| compound | space group | system | functional | remark | result |
|---|---|---|---|---|---|
| Co3Si2 | R-3m | on the lattice of Co3Ge2 | HSE06 hybrid DFT | - | calculated energy band gap 0.00 eV |
| wolframite-type magnesium tungstate | - | +2% biaxial strain parallel to (001), zero out-of-plane strain | r2SCAN meta-GGA | - | lowest optical phonon frequency at Γ (imaginary shown as negative) 87.16 1/cm |
| Ca4Au2AsP | P2/m | - | DFT (PBEsol) | - | lowest optical phonon frequency at Γ (imaginary shown as negative) -48.03 1/cm |
| C49 hafnium disilicide | - | - | rev-vdW-DF2 | - | density of states within about 0.2 eV of the Fermi energy 0.258 states/eV per atom |
| Cs2Al2As2S | C2/m | at 8 GPa | HSE06 hybrid DFT | - | lowest optical phonon frequency at Γ (imaginary shown as negative) 62.71 1/cm |
| Al3CoIr2 | P4/mmm | - | HSE06 hybrid DFT | without LO-TO splitting | maximum zone-center phonon frequency (no LO-TO splitting) 419 1/cm |
| CaPbO2S | P4mm | - | WC | - | density of states within about 0.2 eV of the Fermi energy 0.199 states/eV per atom |
| ZnLiSr | P4/nmm | - | r2SCAN meta-GGA | without LO-TO splitting | maximum zone-center phonon frequency (no LO-TO splitting) 287 1/cm |